With r²SCAN, we obtain for BaAt2·2H2O [C2/c] an electron DOS mass mde of 0.24 m_e, an effective DOS Nc (T = 300 K) of 3e+18 per cm³, an energy separation between the two lowest conduction bands of 1.27 eV, an effective hole mass of 0.90 m_e, a hole density-of-states effective mass of 2.7 m_e and an effective DOS Nv (T = 300 K) of 1.1e+20 per cm³. With r²SCAN, we obtain for Sr3Ca2Rh2 [C2/m] an orbital-resolved DOS at EF for Sr 4d (eV⁻¹ per Sr atom) of 0.47, an orbital-resolved DOS at EF for Ca 3d (eV⁻¹ per Ca atom) of 0.29 and an orbital-resolved DOS at EF for Rh 4d (eV⁻¹ per Rh atom) of 0.23. Calculations on Au3Zn2Al [Cmmm] with r²SCAN yield an orbital-resolved DOS at EF for Au 5d (eV⁻¹ per Au atom) of 0.050, an orbital-resolved DOS at EF for Zn 3d (eV⁻¹ per Zn atom) of 0.004 and an orbital-resolved DOS at EF for Al 3p (eV⁻¹ per Al atom) of 0.23. Calculations on Sc2Cu3Zn [P63/mmc] with r²SCAN yield a shear modulus of 48.4 GPa, a Young's modulus of elasticity of 127 GPa, a Poisson's ratio ν of 0.31, a volumetric mass density of 6.33 g/cc, a K of 110 GPa and an AU of 0.18. With r²SCAN+U, we obtain for Cu2MgMn4(PO4)6 [P1] a hole mass along an axis tilted 16° from [011] of 3.4 m_e, a hole mass along an axis tilted 21° from [01−1] of 14 m_e and an effective mass of holes at 17° to the bc-plane normal of 26 m_e. Calculations on La2Ag2In [P4/mbm] with r²SCAN yield an orbital-resolved DOS at EF for La 5d (eV⁻¹ per La atom) of 1.09, an orbital-resolved DOS at EF for La 4f (eV⁻¹ per La atom) of 0.12, an orbital-resolved DOS at EF for Ag 4d (eV⁻¹ per Ag atom) of 0.048, an orbital-resolved DOS at EF for In 5s (eV⁻¹ per In atom) of 0.020 and an orbital-resolved DOS at EF for In 5p (eV⁻¹ per In atom) of 0.61. With r²SCAN+rVV10, we obtain for Tl2CaPbI6 [R3] a calculated Eg of 3.3 eV. Calculations on TiRu3Be8 [P3m1] with r²SCAN yield a small-sphere absorption in water over the 400–700 nm range of 10 μm²/μm³ and a small-sphere absorption in water over the 700–1350 nm range of 4.1 μm²/μm³.